Simulation summary

Compound  Space group  Functional  Result
hexagonal Ta₂Fe₃Rh  P6₃/mmc, no. 194  DFT (r2SCAN)  nearest neighbours (Fe–Fe) 2.35 Å; nearest neighbours (Fe–Rh) 2.50 Å; nearest neighbours (Ta–Fe) 2.84 Å
monoclinic K₃PaSn₂S₆  C2/m, no. 12  r²SCAN+rVV10  nearest neighbours (Pa–S) 2.67 Å; nearest neighbours (Sn–S) 2.89 Å; nearest neighbours (K–S) 3.13 Å
monoclinic YCu₁₁Zn  C2/m, no. 12  DFT (r2SCAN)  nearest neighbours (Cu–Cu) 2.39 Å; nearest neighbours (Cu–Zn) 2.39 Å; nearest neighbours (Y–Cu) 3.00 Å
Ba4N2ICl  R-3m  r²SCAN+rVV10  nearest neighbours (Ba–N) 2.79 Å; nearest neighbours (Ba–Cl) 3.31 Å; nearest neighbours (Ba–I) 3.62 Å
CsMo3Te3  P63/m  r²SCAN+rVV10  nearest neighbours (Mo–Mo) 2.64 Å; nearest neighbours (Mo–Te) 2.82 Å; nearest neighbours (Cs–Te) 3.83 Å
orthorhombic La₃CrC₃  Cmcm, no. 63  DFT (r2SCAN)  nearest neighbours (Cr–C) 1.82 Å; nearest neighbours (La–C) 2.59 Å
triclinic K₂PbVCl₆  P1̄, no. 2  r²SCAN+U+rVV10  nearest neighbours (V–Cl) 2.49 Å; nearest neighbours (Pb–Cl) 2.84 Å; nearest neighbours (K–Cl) 3.09 Å
rhombohedral Zn₂In₂Ga₁₅  R3̄m, no. 166  DFT (r2SCAN)  nearest neighbours (Ga–Ga) 2.52 Å; nearest neighbours (Zn–Ga) 2.68 Å; nearest neighbours (In–Ga) 2.88 Å
Ti2CuH2  I4/mmm  DFT (r2SCAN)  nearest neighbours (Ti–H) 1.90 Å; nearest neighbours (Ti–Cu) 2.66 Å
triclinic CsTl₂NpCl₈  P1̄, no. 2  r²SCAN+rVV10  nearest neighbours (Np–Cl) 2.59 Å; nearest neighbours (Tl–Cl) 2.88 Å; nearest neighbours (Cs–Cl) 3.46 Å
monoclinic Li₂CdPuCl₈  P2/m, no. 10  r²SCAN+rVV10  nearest neighbours (Li–Cl) 2.43 Å; nearest neighbours (Cd–Cl) 2.51 Å; nearest neighbours (Pu–Cl) 2.57 Å
orthorhombic FeCu  Cmme, no. 67  DFT (r2SCAN)  nearest neighbours (Cu–Cu) 2.48 Å; nearest neighbours (Fe–Fe) 2.48 Å
La3BiO4Se3  Amm2  DFT (r2SCAN)  nearest neighbours (Bi–O) 2.32 Å; nearest neighbours (La–O) 2.34 Å; nearest neighbours (Se–Se) 2.49 Å
tetragonal Ba₂Au₃GaAl₄  P4̄m2, no. 115  DFT (r2SCAN)  nearest neighbours (Au–Al) 2.65 Å; nearest neighbours (Ga–Al) 2.68 Å; nearest neighbours (Ba–Al) 3.48 Å
LiMn2(PO4)2·2H2O  P1  r²SCAN+U  nearest neighbours (H–O) 0.98 Å; nearest neighbours (P–O) 1.53 Å; nearest neighbours (Mn–O) 1.88 Å; nearest neighbours (Li–O) 1.95 Å
monoclinic TlAgBiBr₅  C2/c, no. 15  r²SCAN+rVV10  nearest neighbours (Ag–Br) 2.67 Å; nearest neighbours (Bi–Br) 2.84 Å; nearest neighbours (Tl–Br) 3.24 Å
Rb2KSnF8  P2/m  DFT (r2SCAN)  nearest neighbours (F–F) 1.96 Å; nearest neighbours (Sn–F) 1.96 Å; nearest neighbours (K–F) 2.68 Å; nearest neighbours (Rb–F) 2.71 Å
hexagonal Zr₆FeAs₂  P6̄2m, no. 189  DFT (r2SCAN)  nearest neighbours (Zr–Fe) 2.59 Å; nearest neighbours (Zr–As) 2.87 Å
tetragonal NbVCo₂  P4/mmm, no. 123  DFT (r2SCAN)  nearest neighbours (V–Co) 2.53 Å; nearest neighbours (Nb–Co) 2.65 Å
Ba3Pt2Bi7  P2/m  r²SCAN+rVV10  nearest neighbours (Pt–Bi) 2.73 Å; nearest neighbours (Bi–Bi) 3.06 Å; nearest neighbours (Ba–Bi) 3.57 Å; nearest neighbours (Ba–Pt) 3.66 Å
orthorhombic RbCH₄  Pnma, no. 62  r²SCAN+rVV10  nearest neighbours (C–H) 1.09 Å; nearest neighbours (Rb–C) 3.53 Å
triclinic CsHg₂InI₄  P1, no. 1  r²SCAN+rVV10  nearest neighbours (In–I) 2.72 Å; nearest neighbours (Hg–Hg) 3.32 Å; nearest neighbours (Cs–I) 3.87 Å
Fe2Rh6B  Fm-3m  DFT (r2SCAN)  nearest neighbours (Rh–B) 2.01 Å; nearest neighbours (Fe–Rh) 2.75 Å
triclinic Li₃Cr₂(PO₄)₂F₂  P1̄, no. 2  r²SCAN+U  nearest neighbours (P–O) 1.53 Å; nearest neighbours (Li–F) 1.86 Å; nearest neighbours (Cr–F) 1.92 Å; nearest neighbours (Cr–O) 1.98 Å
orthorhombic Na₄SnCl₆  Cmcm, no. 63  DFT (r2SCAN)  nearest neighbours (Na–Cl) 2.75 Å; nearest neighbours (Sn–Cl) 2.82 Å
trigonal Ag₂IrBr₆  P3̄1m, no. 162  r²SCAN+rVV10  nearest neighbours (Ir–Br) 2.49 Å; nearest neighbours (Ag–Br) 2.80 Å
TaMoSe2S2  P-6m2  r²SCAN+rVV10  nearest neighbours (Ta–S) 2.47 Å; nearest neighbours (Mo–Se) 2.53 Å
Y4CSeS2  P2/m  DFT (r2SCAN)  nearest neighbours (Y–C) 2.52 Å; nearest neighbours (Y–S) 2.71 Å; nearest neighbours (Y–Se) 2.81 Å
MoRh2Pt2  C2/m  DFT (r2SCAN)  nearest neighbours (Rh–Rh) 2.67 Å; nearest neighbours (Rh–Pt) 2.70 Å; nearest neighbours (Mo–Rh) 2.72 Å
rhombohedral Sr₂CaBiO₆  R3̄, no. 148  DFT (r2SCAN)  nearest neighbours (Bi–O) 2.09 Å; nearest neighbours (Ca–O) 2.29 Å; nearest neighbours (Sr–O) 2.50 Å
monoclinic RbTlAgI₃  P2₁/m, no. 11  r²SCAN+rVV10  nearest neighbours (Ag–I) 2.85 Å; nearest neighbours (Tl–I) 3.40 Å; nearest neighbours (Rb–I) 3.55 Å
FeSiO3  P21/c  r²SCAN+U  nearest neighbours (Si–O) 1.60 Å; nearest neighbours (Fe–O) 1.99 Å